Computed values

QSGW predicts that GaAlS2Se (space group Cm) has a calculated lowest direct bandgap of 4.041 eV.
HSE predicts that tetragonal ZnCdSe2 (space group I-42d) has a formation energy per atom of -0.82 eV atom⁻¹.
r²SCAN+D3(BJ) gives tetragonal Au2BrI (space group P-42_1m) (pressurized to 1 GPa) an a of 4.184 Å, a cell parameter along the c axis of 13.02 Å, a density of 8.749 g/cm^3, an avg. NN distance rNN of 2.518 Å, a min. Au–1NN distance of 2.487 Å and a longest Au–neighbour distance in the first coordination sphere of 2.613 Å.
HISS+SOC gives monoclinic In2BiGaS6 (space group Cm) (remark: doubtful: it includes the strain energy of another functional's geometry) an excess enthalpy over a mechanical mixture of Cmc21 BiInS3 and Cmc21 GaInS3 of 93.76 meV/atom.